Simulation summary

formula & space group & system & theory & result \\
\hline
ordered AlP$_{0.5}$As$_{0.5}$ & R3m & - & DFT-r2SCAN & mean clamped-ion dielectric constant 7.745; orientationally averaged refractive index in the long-wavelength limit 2.783 \\
H2 K1 Na1 O2 & Pm & - & DFT-PBEsol & mean clamped-ion dielectric constant 2.405 \\
AlGaPAs & R3m & 1 + 1 superlattice & DFT-r2SCAN & mean clamped-ion dielectric constant 8.940; orientationally averaged refractive index in the long-wavelength limit 2.990 \\
Ag1 Cl2 Na1 & Pmmm & 3/3 SL & DFT-r2SCAN & mean clamped-ion dielectric constant 3.359; orientationally averaged refractive index in the long-wavelength limit 1.833 \\